Simulation summary

crystal; system; method; remark; result
loss of one O atom from adsorbed N2O to the Ru(0001) surface, leaving N2* and O*, at an oxygen precoverage of 9.8 atoms per nm²; A = 1.02 nm²; RPBE//rev-vdW-DF2; the barrier may be too high, as the path starts above the reactants' lowest state; "forward activation barrier from the adsorbed reactant 0.72 eV; transition-state energy relative to the separately adsorbed products 2.69 eV; apparent activation barrier, referenced to the gas-phase reactant 0.65 eV; coverage-induced shift of the transition-state energy from its clean-surface value, both relative to the gas phase 0.78 eV"
the reaction SiH3CH3* → SiH2CH3* + H* on Si-terminated PtSi(011) (axes b < a < c) precovered with 4.4 PF3 per nm²; 1.58 nm² cell; RPBE//rev-vdW-DF2; "the layer rearranges into a lower form than its reference; the layer has a lower arrangement that the search missed; counts from the reactant's rearranged layer; the search may have missed a lower arrangement of the layer; the reactant is unbound in this method, so this means little"; forward activation barrier from the adsorbed reactant 1.05 eV
decomposition of SiH3CH3* to SiH2CH3* + H* over silicon-terminated Mo3Si(110) with preadsorbed fluorine (17.7 atoms/nm²); A = 1.35 nm²; rev-vdW-DF2; "this method missed its lab check on clean surfaces' barriers; the surface itself rearranges; the layer rearranges into a higher form than its reference, and a lower one may exist"; "forward activation barrier from the adsorbed reactant 2.74 eV; apparent activation barrier, referenced to the gas-phase reactant 2.50 eV"
CH3CH2OH* → CH3CH2O* + H* on Rh(111) precovered with 1.3 hfac nm⁻²; 1.57 nm² cell, hfac: hexafluoroacetylacetonate; r²SCAN+rVV10//rev-vdW-DF2; "the same calculation in rev-vdW-DF2 missed its lab check on clean surfaces' barriers; the slab's lower magnetic state isn't used"; "forward activation barrier from the adsorbed reactant 1.18 eV; transition-state energy relative to the separately adsorbed products 1.22 eV"
dissociation of adsorbed CH2CO into adsorbed CHCO and H on Cu(111); -; optB88-vdW//rev-vdW-DF2; the same calculation in rev-vdW-DF2 missed its lab check; "forward activation barrier from the adsorbed reactant 1.03 eV; apparent activation barrier, referenced to the gas-phase reactant 0.61 eV"
CNH* → CN* + H* on the Al-terminated NiAl(100) surface; -; RPBE//rev-vdW-DF2; -; forward activation barrier from the adsorbed reactant 1.56 eV
surface reaction COOH_ads → CO2_ads + H_ads on RuAl(110), Al/Ru termination; -; rev-vdW-DF2; this method missed its lab check; forward activation barrier from the adsorbed reactant 0.95 eV
surface reaction CH2CH* → CH2C* + H* on aluminum-terminated D023-ZrAl3(110); -; r²SCAN+rVV10//rev-vdW-DF2; the same calculation in rev-vdW-DF2 missed its lab check; forward activation barrier from the adsorbed reactant 0.90 eV
the reaction cyclo[C(CH)CCCHCH]* → CHC(C)CHCHC* on Al-terminated Ni2Al3(10-11); -; r²SCAN+rVV10//rev-vdW-DF2; "the same calculation in rev-vdW-DF2 missed its lab check; the saddle has no imaginary mode on a rigid slab; the barrier may be too low, as DFT didn't follow the whole path"; forward activation barrier from the adsorbed reactant 1.25 eV
the reaction Cu(P(CH3)3)(Cp)* → Cu(cyclo[CCHCHCHCH])(P(CH3)3)* + H* on Al-terminated θ-CuAl2(001) precovered with 16.4 H per nm²; 1.83 nm² cell; r²SCAN+rVV10//rev-vdW-DF2; "the same calculation in rev-vdW-DF2 missed its lab check on clean surfaces' barriers; the surface itself rearranges; the layer rearranges into a higher form than its reference, and a lower one may exist; may include a further rebuilding of the surface"; "forward activation barrier from the adsorbed reactant 1.42 eV; apparent activation barrier, referenced to the gas-phase reactant 0.31 eV; coverage-induced shift of the transition-state energy from its clean-surface value, both relative to the gas phase 1.10 eV"
reaction Ir(hfac)(CO)2* → Ir(CO)2* + hfac* on Ir(211) precovered with 2.2 Si per nm²; 1.82 nm² cell, hfac: hexafluoroacetylacetonate; r²SCAN+rVV10//rev-vdW-DF2; "the same calculation in rev-vdW-DF2 missed its lab check on clean surfaces' barriers; the barrier may be too high, as the path starts above the reactants' lowest state; the saddle has no imaginary mode on a rigid slab"; "forward activation barrier from the adsorbed reactant 0.72 eV; apparent activation barrier, referenced to the gas-phase reactant -3.45 eV"
reaction acac* → CH3CCHC(CH3)O* + O* on Al/Cu-terminated η2-CuAl(001) (axes b < c < a); acac: acetylacetonate; r²SCAN+rVV10//rev-vdW-DF2; the same calculation in rev-vdW-DF2 missed its lab check; forward activation barrier from the adsorbed reactant 0.53 eV
the reaction SiCl4* → SiCl3* + Cl* on Si-terminated IrSi(011) (axes b < a < c) precovered with 19.1 Ir per nm²; 1.57 nm² cell; r²SCAN+rVV10//rev-vdW-DF2; "the same calculation in rev-vdW-DF2 missed its lab check on clean surfaces' barriers; the surface itself rearranges"; forward activation barrier from the adsorbed reactant 0.24 eV
WSi2(112) surface reaction SiH2Cl2* → SiHCl2* + H* (tetragonal structure, Si-terminated slab, 14.5 at./nm² of preadsorbed Si); A = 1.24 nm²; RPBE//rev-vdW-DF2; "the surface itself rearranges; the layer rearranges into a lower form than its reference; an adsorbed state may be short-lived; the search may have missed a lower arrangement of the layer"; forward activation barrier from the adsorbed reactant 0.49 eV
SiCl2F2* → SiClF2* + Cl* on the Si-terminated Mo5Si3(110) surface; -; rev-vdW-DF2; this method missed its lab check; "forward activation barrier from the adsorbed reactant 0.49 eV; apparent activation barrier, referenced to the gas-phase reactant 0.15 eV"
SiH2Cl2* → SiH2Cl* + Cl* on the Si-terminated NbSi2(10-12) surface with 3.9 N(CH3)2/nm² preadsorbed; A = 1.53 nm²; r²SCAN+rVV10//rev-vdW-DF2; "the same calculation in rev-vdW-DF2 missed its lab check on clean surfaces' barriers; an adsorbed state may be short-lived; it may split as it lands; the barrier may be far too high, as the path may not begin at the reactant's lowest pose; the layer rearranges into a higher form than its reference, and a lower one may exist; getting through the layer probably has a higher barrier; the saddle is mainly another motion than the bond's breaking; further bonds break past the saddle"; forward activation barrier from the adsorbed reactant 0.40 eV
dissociation of adsorbed CCNH into adsorbed CCN and H on Pt(111); -; RPBE//rev-vdW-DF2; -; forward activation barrier from the adsorbed reactant 1.15 eV
the reaction Ni(EtCp)2* → Ni(cyclo[C(CHCH3)CHCHCHCH])(EtCp)* + H* on Ni/Si-terminated NiSi(111) precovered with 2.6 H per nm²; 1.54 nm² cell; r²SCAN+rVV10//rev-vdW-DF2; the same calculation in rev-vdW-DF2 missed its lab check on clean surfaces' barriers; "forward activation barrier from the adsorbed reactant 0.99 eV; coverage-induced shift of the transition-state energy from its clean-surface value, both relative to the gas phase 0.40 eV"
surface reaction Hf(NH2)I4_ads → Hf(NH2)I3_ads + I_ads on HfN(100), Hf/N termination; -; rev-vdW-DF2; this method missed its lab check; forward activation barrier from the adsorbed reactant 0.28 eV
reaction Mo(PhMe)2* → Mo(cyclo[C(CH2)CHCHCHCHCH])(PhMe)* + H* on Mo(110) precovered with 9.1 H per nm²; A = 1.75 nm²; optB88-vdW//rev-vdW-DF2; the same calculation in rev-vdW-DF2 missed its lab check on clean surfaces' barriers; "forward activation barrier from the adsorbed reactant 0.36 eV; coverage-induced shift of the transition-state energy from its clean-surface value, both relative to the gas phase 0.20 eV"
the reaction Ni(CH2CHCH2)(Cp)* → Ni(CH2CHCH)(Cp)* + H* on Ni-terminated δ-Ni2Si(100) (axes b < a < c) precovered with 22.9 Ni per nm²; 1.05 nm² cell; RPBE//rev-vdW-DF2; "an adsorbate's ring lies on the surface, and has nearly left its metal; an adsorbed state may be short-lived; the barrier may be too high, as the path starts above the reactants' lowest state; the program warned about an electronic state"; forward activation barrier from the adsorbed reactant 0.56 eV
SiH3Cl(ads) → SiH2Cl(ads) + H(ads) on Si-terminated tetragonal MoSi2(112), PF3-precovered at 4.0 nm⁻²; A = 1.24 nm²; r²SCAN+rVV10//rev-vdW-DF2; "the same calculation in rev-vdW-DF2 missed its lab check on clean surfaces' barriers; an adsorbed state may be short-lived; the layer has a lower arrangement that the search missed; the search may have missed a lower arrangement of the layer"; forward activation barrier from the adsorbed reactant 0.43 eV
OH* → H* + O* on RhAl(110) (Al/Rh-terminated) with 8.9 O/nm² preadsorbed; A = 1.01 nm²; r²SCAN+rVV10//rev-vdW-DF2; "the same calculation in rev-vdW-DF2 missed its lab check on clean surfaces' barriers; the surface itself rearranges; the barrier may be too high, as the path starts above the reactants' lowest state; the layer rearranges into a higher form than its reference, and a lower one may exist; may include a further rebuilding of the surface"; forward activation barrier from the adsorbed reactant 1.87 eV
elementary step Al(Me-amd)* → Al* + Me-amd* on the Co(0001) surface; Me-amd: N,N'-dimethylacetamidinate; optB88-vdW//rev-vdW-DF2; the same calculation in rev-vdW-DF2 missed its lab check; forward activation barrier from the adsorbed reactant 1.06 eV